First-principles data

r²SCAN+rVV10 predicts that barium titanium trisulfide (space group P21/m, No. 11) has a 44 component of the elastic stiffness tensor in Voigt notation of 22.9 GPa, a 55 component of the elastic stiffness tensor in Voigt notation of 11.1 GPa, a 66 component of the elastic stiffness tensor in Voigt notation of 19.2 GPa, a 15 component of the elastic stiffness tensor in Voigt notation of 2.6 GPa, a 25 component of the elastic stiffness tensor in Voigt notation of 5.3 GPa and a 35 component of the elastic stiffness tensor in Voigt notation of 19.4 GPa. r2SCAN gives NiVNb6 (space group I4/mmm, No. 139) a 11 component of the elastic stiffness tensor in Voigt notation of 229 GPa, a 12 component of the elastic stiffness tensor in Voigt notation of 137 GPa, a 13 component of the elastic stiffness tensor in Voigt notation of 143 GPa, a 33 component of the elastic stiffness tensor in Voigt notation of 256 GPa, a 44 component of the elastic stiffness tensor in Voigt notation of 37.7 GPa and a 66 component of the elastic stiffness tensor in Voigt notation of 50.3 GPa. r2SCAN gives LiCs2PO4 (space group Cmc21, No. 36) a 11 component of the elastic stiffness tensor in Voigt notation of 94.2 GPa, a 12 component of the elastic stiffness tensor in Voigt notation of 18.6 GPa, a 13 component of the elastic stiffness tensor in Voigt notation of 15.0 GPa, a 22 component of the elastic stiffness tensor in Voigt notation of 46.2 GPa, a 23 component of the elastic stiffness tensor in Voigt notation of 17.2 GPa and a 33 component of the elastic stiffness tensor in Voigt notation of 62.5 GPa. r2SCAN gives GaIn5 (space group Cmmm, No. 65) (remark: elastically unstable) a 44 component of the elastic stiffness tensor in Voigt notation of 19.4 GPa, a 55 component of the elastic stiffness tensor in Voigt notation of 0.5 GPa and a 66 component of the elastic stiffness tensor in Voigt notation of -0.8 GPa. r2SCAN predicts that SnFeLa (space group P4/nmm, No. 129) has a 11 component of the elastic stiffness tensor in Voigt notation of 112 GPa, a 12 component of the elastic stiffness tensor in Voigt notation of 34.5 GPa, a 13 component of the elastic stiffness tensor in Voigt notation of 38.2 GPa, a 33 component of the elastic stiffness tensor in Voigt notation of 102 GPa, a 44 component of the elastic stiffness tensor in Voigt notation of 20.8 GPa and a 66 component of the elastic stiffness tensor in Voigt notation of 47.4 GPa. r2SCAN predicts that Hf3O3N2 (space group Cmc21, No. 36) has a 11 component of the elastic stiffness tensor in Voigt notation of 319 GPa, a 12 component of the elastic stiffness tensor in Voigt notation of 158 GPa, a 13 component of the elastic stiffness tensor in Voigt notation of 126 GPa, a 22 component of the elastic stiffness tensor in Voigt notation of 346 GPa, a 23 component of the elastic stiffness tensor in Voigt notation of 104 GPa and a 33 component of the elastic stiffness tensor in Voigt notation of 306 GPa. r2SCAN gives Ti4Ba2O9F2 (space group C2/m, No. 12) a 46 component of the elastic stiffness tensor in Voigt notation of 9.5 GPa. r2SCAN gives LiH2AsO4 (space group Pna21) a 44 component of the elastic stiffness tensor in Voigt notation of 19.9 GPa, a 55 component of the elastic stiffness tensor in Voigt notation of 16.9 GPa and a 66 component of the elastic stiffness tensor in Voigt notation of 19.6 GPa.